Compound; Space group; Case; Theory; Remark; Surface energy [J m-2]
Mg₂S₂SeZn; Cmc2₁; (110) face, t_film = 12.0 Å; r²SCAN; -; 0.50
lanthanum aluminium oxide; C2/c; (001) face, t_film = 11.3 Å; PBEsol+D3; -; 1.00
CrMoN₄Ta₂; P6̄m2; (112̄0) face, t_film = 7.1 Å; vdW-DF2; doubtful: it includes the strain energy of another functional's geometry; 1.92
Ta6Nb; C2/m; (100) surface, 5.1 Å film; PBEsol; -; 2.86